First-principles data

(101) face of alpha-cristobalite SiO2 carrying 4.9 hydroxyls per square nanometre as single silanols, surface O atom (bonded to Si, and to Sb of the adsorbate; 0.4 Å below the adsorbate-free surface's top heavy atom) beside the adsorbed product of the step O-Sb(OEt)2* + Te(SiMe3)2 → O-Sb(OEt)(Te(SiMe3))* + SiMe3(OEt) (earlier: Sb(OEt)3 binds at O-H and loses OEt as EtOH), 0.61 nm⁻² coverage by r2SCAN+rVV10 (remark: the product may have lower forms) -> bonded O–Si distance 1.60 angstrom, d(O–Sb_ads) 1.95 angstrom